Computed values

We ran r2SCAN meta-GGA on Al3GaSr3 in C2/m, #12 and found that its unscreened plasma energy of free electrons is 2.91 eV, its least unscreened plasma energy over polarisations is 1.42 eV, its lowest plasmon is 11.12 eV, its sunlight absorbed by an opaque piece is 47 %, its daylight through a 10 nm film is 29 % and its width of hyperbolic range is 0.00 eV. When Al8Ni6Zn in R-3, #148 is calculated with r2SCAN meta-GGA, the unscreened plasma energy of free electrons is 5.09 eV, the least unscreened plasma energy over polarisations is 4.37 eV, the lowest plasmon is 17.11 eV, the sunlight absorbed by an opaque piece is 44 %, the daylight through a 10 nm film is 32 % and the width of hyperbolic range is 0.00 eV. We ran r2SCAN meta-GGA on InLa2Sn8 in P4/mmm, #123 and found that its unscreened plasma energy of free electrons is 4.86 eV, its least unscreened plasma energy over polarisations is 3.85 eV, its lowest plasmon is 13.23 eV, its plasmonic quality −ε1/ε2 at 633 nm is 0.60, its sunlight absorbed by an opaque piece is 26 % and its daylight through a 10 nm film is 17 %. When LaIr2Ga5 in Immm is calculated with r2SCAN meta-GGA, the unscreened plasma energy of free electrons is 4.72 eV, the least unscreened plasma energy over polarisations is 4.03 eV, the lowest plasmon is 14.36 eV, the plasmonic quality −ε1/ε2 at 633 nm is 0.07, the sunlight absorbed by an opaque piece is 42 % and the daylight through a 10 nm film is 27 %.